Calculated properties

We ran r2SCAN+rVV10 on C12H8CuN4O2 [P21] and found that its electron band mass is 6.20 m0.
When NaBiWMoO8 [I-4] is calculated with r²SCAN, the electron band mass is 2.40 m0.